DFT results

crystal  symmetry  method  result
C13H24ClNO  P-1  r2SCAN+rVV10  field gradient Vzz (O) -13.9 ×10²¹ V/m²; field gradient's asymmetry (O) 0.85; quadrupole coupling size (O) 8.63 MHz; highest NQR line (O) 2.34 MHz; field gradient Vzz (N) -0.45 ×10²¹ V/m²; field gradient's asymmetry (N) 0.92
CaZnGa4  Cmcm  r2SCAN  mean Bader basin volume (Ca) 13.9 Å³; mean Bader basin volume (Zn) 16.7 Å³; mean Bader basin volume (Ga) 20.6 Å³